Computed values

compound, system, theory, remark, "Mo 3d5/2 BE (vs. E_F, one-point calibration to experiment) [eV]", Mo 3d5/2 binding energy shift relative to the substrate peak [eV], initial-state term of ΔE_B(Mo 3d5/2) relative to the substrate line [eV], final-state contribution to the Mo 3d5/2 core-level shift relative to the substrate peak [eV]
clean Mo(110) surface, "surface Mo atom (bonded to 10 Mo, and to Cl and Al of the adsorbate; 0.1 Å above the adsorbate-free surface's top heavy atom) beside reacted AlMe2Cl (split into C2H6Al (on Mo) and Cl (on Mo)), surface coverage 0.89 nm⁻²", r2SCAN ΔSCF on r2SCAN+rVV10 geometries, "its lab check passed, but had no case like this; other products may be lower", 227.78, -0.12, -0.02, -0.10